Simulation summary

## hexagonal gallium mononitride, B incorporated on the Ga sublattice neighboring Mn incorporated on the Ga sublattice, charge -1, spin 5/2, about C1 symmetry, nucleus: Ga with 4 N at 1.91 to 1.96 Å, 3.2 Å from the atom with the most spin
r2SCAN on HSE06 geometries results
remark: the isotropic part lacks core polarization; in a test radical the isotropic part was over 25% off the all-electron value
isotropic hf interaction constant a of ⁶⁹Ga: 9.47 MHz
b(⁶⁹Ga) (axial hf term, A∥ = a + 2b): 0.58 MHz